First-principles data

SevenNet-0 (machine-learned potential) gives FeNi2 in Cmcm a bulk modulus of 151 GPa.

AM05 gives CuAu-ordered In0.5Ga0.5Sb in P-4m2 (remark: without LO-TO splitting) a highest zone-center phonon frequency of 200 cm-1.